Computed values

Formula; Symmetry; Case; Method; Remark; Isotropic ⁷³Ge hyperfine constant [MHz]; Anisotropic ⁷³Ge hyperfine coupling constant b (A∥ = a + 2b) [MHz]
diamond-cubic Ge; Fd-3m; interstitial C, at the measured lattice, charge +1, spin 1/2, about C2v symmetry, nucleus: Ge with 4 Ge at 2.43 to 2.45 Å, 3.44 Å from the atom with the most spin, mean of 4 alike; DFT-HSE06; the isotropic part lacks core polarization; -11.9; -1.67